DFT results

compound; symmetry; system; method; result
NbMn3Al8; Pmmm; no spin; r2SCAN; "ρ 4.76 g/cm³; cohesive energy (E_coh) 3.85 eV/atom; Fermi-level density of states 1.225 per eV per atom"
Ba2Ge2Bi; Pmc2_1, no. 26; -; r2SCAN; "ρ 5.68 g/cm³; energy above the convex hull of competing phases 8 meV atom⁻¹; cohesive energy (E_coh) 3.63 eV/atom"